At the r2SCAN+D4 level, Ge2SiP3 (space group C2/m, monoclinic) shows a lattice thermal conductivity along a at 300 K by the Boltzmann equation in r2SCAN of 8.43 W/(m K), a lattice thermal conductivity along b at 300 K by the Boltzmann equation in r2SCAN of 61.83 W/(m K), a lattice thermal conductivity along c at 300 K by the Boltzmann equation in r2SCAN of 12.37 W/(m K), a share of the heat-carrying phonons' scattering that is by four-phonon collisions at 300 K by the Boltzmann equation in r2SCAN of 6.0 %, a free path beyond which half of the heat is carried at 300 K by the Boltzmann equation in r2SCAN of 143.5 nm and a mean lattice thermal conductivity with one isotope of each element at 300 K by the Boltzmann equation in r2SCAN of 33.18 W/(m K).
At the r2SCAN+rVV10 level, KNa2Sb (space group Fm-3m, cubic) shows a lattice thermal conductivity along a at 300 K by the Boltzmann equation in r2SCAN of 1.49 W/(m K), a lattice thermal conductivity along b at 300 K by the Boltzmann equation in r2SCAN of 1.49 W/(m K), a lattice thermal conductivity along c at 300 K by the Boltzmann equation in r2SCAN of 1.49 W/(m K), a free path beyond which half of the heat is carried at 300 K by the Boltzmann equation in r2SCAN of 7.0 nm, a mean lattice thermal conductivity with one isotope of each element at 300 K by the Boltzmann equation in r2SCAN of 1.50 W/(m K) and a share of the heat-carrying phonons' scattering that is by four-phonon collisions at 300 K by the Boltzmann equation in r2SCAN of 15.1 %.
According to r2SCAN meta-GGA, MgCdO2 (space group R-3m, rhombohedral) has a lattice thermal conductivity along a at 300 K by the Boltzmann equation in r2SCAN of 9.04 W/(m K), a lattice thermal conductivity along b at 300 K by the Boltzmann equation in r2SCAN of 9.04 W/(m K), a lattice thermal conductivity along c at 300 K by the Boltzmann equation in r2SCAN of 8.10 W/(m K), a free path beyond which half of the heat is carried at 300 K by the Boltzmann equation in r2SCAN of 19.8 nm, a mean lattice thermal conductivity with one isotope of each element at 300 K by the Boltzmann equation in r2SCAN of 8.97 W/(m K) and a share of the heat-carrying phonons' scattering that is by four-phonon collisions at 300 K by the Boltzmann equation in r2SCAN of 8.0 %.
According to r2SCAN meta-GGA, MgHgO2 (space group R-3m) has a lattice thermal conductivity along a at 300 K by the Boltzmann equation in r2SCAN of 18.07 W/(m K), a lattice thermal conductivity along b at 300 K by the Boltzmann equation in r2SCAN of 18.07 W/(m K), a lattice thermal conductivity along c at 300 K by the Boltzmann equation in r2SCAN of 28.94 W/(m K), a free path beyond which half of the heat is carried at 300 K by the Boltzmann equation in r2SCAN of 40.5 nm, a mean lattice thermal conductivity with one isotope of each element at 300 K by the Boltzmann equation in r2SCAN of 22.16 W/(m K) and a share of the heat-carrying phonons' scattering that is by four-phonon collisions at 300 K by the Boltzmann equation in r2SCAN of 8.3 %.
At the r2SCAN meta-GGA level, LiVO3 (space group P21/c) shows a lattice thermal conductivity along a at 300 K by the Boltzmann equation in r2SCAN of 2.31 W/(m K), a lattice thermal conductivity along b at 300 K by the Boltzmann equation in r2SCAN of 1.37 W/(m K), a lattice thermal conductivity along c at 300 K by the Boltzmann equation in r2SCAN of 1.20 W/(m K), a free path beyond which half of the heat is carried at 300 K by the Boltzmann equation in r2SCAN of 2.9 nm, a mean lattice thermal conductivity with one isotope of each element at 300 K by the Boltzmann equation in r2SCAN of 1.62 W/(m K) and a share of the heat-carrying phonons' scattering that is by four-phonon collisions at 300 K by the Boltzmann equation in r2SCAN of 19.2 %.
At the r2SCAN+rVV10 level, Ga2AlTe3 (space group C2/m, monoclinic) shows a lattice thermal conductivity along a at 300 K by the Boltzmann equation in r2SCAN of 1.98 W/(m K), a lattice thermal conductivity along b at 300 K by the Boltzmann equation in r2SCAN of 10.42 W/(m K), a lattice thermal conductivity along c at 300 K by the Boltzmann equation in r2SCAN of 2.54 W/(m K), a free path beyond which half of the heat is carried at 300 K by the Boltzmann equation in r2SCAN of 59.8 nm, a share of the heat-carrying phonons' scattering that is by four-phonon collisions at 300 K by the Boltzmann equation in r2SCAN of 8.3 % and a lattice thermal conductivity in its best direction at 300 K by the Boltzmann equation in r2SCAN of 10.42 W/(m K).
According to r2SCAN meta-GGA, TiSn4O10 (space group P-1, triclinic) has a lattice thermal conductivity along a at 300 K by the Boltzmann equation in r2SCAN of 17.73 W/(m K), a lattice thermal conductivity along b at 300 K by the Boltzmann equation in r2SCAN of 19.89 W/(m K), a lattice thermal conductivity along c at 300 K by the Boltzmann equation in r2SCAN of 19.61 W/(m K), a free path beyond which half of the heat is carried at 300 K by the Boltzmann equation in r2SCAN of 81.3 nm, a mean lattice thermal conductivity with one isotope of each element at 300 K by the Boltzmann equation in r2SCAN of 19.76 W/(m K) and a share of the heat-carrying phonons' scattering that is by four-phonon collisions at 300 K by the Boltzmann equation in r2SCAN of 3.6 %.
According to r2SCAN meta-GGA, actinium mononitride (space group P63mc, hexagonal) has a lattice thermal conductivity along a at 300 K by the Boltzmann equation in r2SCAN of 23.77 W/(m K), a lattice thermal conductivity along b at 300 K by the Boltzmann equation in r2SCAN of 23.77 W/(m K), a lattice thermal conductivity along c at 300 K by the Boltzmann equation in r2SCAN of 31.66 W/(m K), a free path beyond which half of the heat is carried at 300 K by the Boltzmann equation in r2SCAN of 62.0 nm, a mean lattice thermal conductivity with one isotope of each element at 300 K by the Boltzmann equation in r2SCAN of 26.42 W/(m K) and a share of the heat-carrying phonons' scattering that is by four-phonon collisions at 300 K by the Boltzmann equation in r2SCAN of 5.3 %.